Computed values

Within DFT (r2SCAN), Ta8CaPd7 (Amm2) (well-separated dopants) is found to have a shortest distance between the two Ca atoms of 4.660 Å.